Simulation summary

- NiAuSn₃ intermetallic (P2₁/c), (001) surface, d_slab = 8.4 Å: HISS (remark: doubtful: it includes the strain energy of another functional's geometry) surface energy 0.52 J/m^2
- sodium lithium silver iodide (NaLi₂AgI₄) (I4̄2m): HSE calculated VBM–CBM gap 4.27 eV